DFT results

With DFT-PBEsol, we obtain for ordered AgTa₀.₂₅Nb₀.₇₅O₃ (No. 229) a CBM effective mass of 0.39 mₑ.
Calculations on Ag2GeSTe2 (Cmc21) with DFT (r2SCAN) (remark: doubtful: the gap is so narrow that the bands may be inverted) yield a CBM effective mass of 0.09 mₑ.
Calculations on GaAl2BN4 (I-4) with mTASK yield a CBM effective mass of 0.42 mₑ.
With SCAN, we obtain for CsHBr₂ (No. 140) a CBM effective mass of 0.38 mₑ.
With AM05, we obtain for ordered Ba₀.₅Ca₀.₅Y₂O₄ (No. 216) a CBM effective mass of 0.46 mₑ.
With r2SCAN+D3(BJ), we obtain for ordered MoS₀.₅Se₀.₅Te (No. 8) a CBM effective mass of 0.62 mₑ.
With DFT-PBEsol, we obtain for Cs₄H₂FBr (No. 47) a CBM effective mass of 0.66 mₑ.
Calculations on TiO₂ (No. 15) with DFT (r2SCAN) yield a CBM effective mass of 1.49 mₑ. As measured, TiO2 (anatase, I41/amd) has an electron mass of 1 m_e (approximate).
With DFT-PBEsol, we obtain for MgCdZnS₃ (No. 44) a CBM effective mass of 0.18 mₑ.
With r2SCAN+D3(BJ), we obtain for Hf3Zr2S6Se4 (Cm) (remark: doubtful) a CBM effective mass of 0.56 mₑ.
Calculations on BaPdSe₂ (No. 63) with DFT (r2SCAN) yield a CBM effective mass of 0.44 mₑ.
Calculations on RbGaF₃ (No. 2) with SCAN+rVV10 (remark: doubtful) yield a CBM effective mass of 1.05 mₑ.
Calculations on ordered Mg₀.₅Cd₀.₂₅Hg₀.₂₅Se₀.₂₅Te₀.₇₅ (No. 6) with BLYP+D3 yield a CBM effective mass of 0.11 mₑ.
Calculations on ordered InP₀.₄As₀.₆ (No. 5) with HLE16 yield a CBM effective mass of 0.04 mₑ.
Calculations on a free-standing 2D crystal of TiCl₂ (No. 160) (2-layer) with r2SCAN+rVV10 yield a CBM effective mass of 1.49 mₑ.
Calculations on MgSc₂MnO₆ (No. 148) with r2SCAN+rVV10 (remark: doubtful) yield a CBM effective mass of 2.22 mₑ.